First-principles data

Q: What does r²SCAN+rVV10 give for a substrate-free HfO2 film 8 cation layers thick, cut parallel to the (101) plane of the non-polar Pbcn crystal (planes indexed using lattice constants 4.9, 5.7, 5.2 Å, after adsorption of 3 H2O on each face of the 41 Å² cell) (remark: not checked against measurements; sensitive to the arrangement of H; the k-mesh can miss a band edge)?
A: The mean IE of the two faces is 6.75 eV, the electron affinity averaged over both surfaces is 1.47 eV and the theoretical band gap (counting any surface states) is 5.28 eV.